Computed values

According to PBEsol, a neutral V<sub>Co</sub> center in TiRhCo<sub>4</sub> in F-43m (24-atom cell) (remark: doubtful) has an avg. 1NN radial relaxation around the defect (+ outward, − inward) of -0.118 Å and a maximum atomic displacement in the host lattice of 0.131 Å.
According to r2SCAN, a neutral Pd<sub>Ni</sub> center (11-fold site) in Zr<sub>3</sub>PdNi<sub>3</sub>As<sub>4</sub> in Pm (33-atom cell) has an avg. 1NN radial relaxation around the defect (+ outward, − inward) of 0.042 Å and a maximum atomic displacement in the host lattice of 0.129 Å.
According to PBEsol, a neutral Cu<sub>U</sub> center in UCu<sub>5</sub> in F-43m (24-atom cell) has an avg. 1NN radial relaxation around the defect (+ outward, − inward) of -0.064 Å and a maximum atomic displacement in the host lattice of 0.070 Å.
At the r2SCAN level, a neutral V<sub>Sr</sub> center in SrLaCuTe<sub>3</sub> in P-1 (36-atom cell) shows an avg. 1NN radial relaxation around the defect (+ outward, − inward) of 0.007 Å and a maximum atomic displacement in the host lattice of 0.133 Å.